Calculated properties

(100)-cut slab of B1-ZnO (Fm-3m) with 8 cationic layers and vacuum on both sides, 2×2 supercell, 2 HF adsorbed on each surface per 36 Å² cell by PBEsol on r2SCAN+rVV10 geometries (remark: not checked against measurements; sensitive to the arrangement of H) → magnitude of the vacuum-level offset between the two faces 0.01 eV
isolated slab with 6 metal-atom layers built from bulk antipolar Pbca Hf0.5Zr0.5O2 in the (100) orientation, indexed with a = 10.0 Å, b = 5.2 Å, c = 5.1 Å, alternating Hf/Zr layers, coverage of 2 HCl per 27 Å² surface cell on each side by r2SCAN+rVV10 (remark: not checked against measurements; sensitive to the arrangement of H) → magnitude of the vacuum-level offset between the two faces 0.00 eV
freestanding GeO2 thin film with (110) surfaces and 4 cation layers derived from the orthorhombic α-PbO2-type structure (Pbcn), 2 adsorbed HF per face per 33 Å² surface unit cell, indices based on a 4.3 × 5.3 × 4.8 Å unit cell by PBEsol on r2SCAN+rVV10 geometries (remark: not checked against measurements; sensitive to the arrangement of H) → magnitude of the vacuum-level offset between the two faces 0.00 eV